orthorhombic Nb3Mn in Immm by r²SCAN -> DOS(EF) 0.93 per eV per atom
Zr6Rh7Ga16 in Fm-3m by r²SCAN -> DOS(EF) 0.56 per eV per atom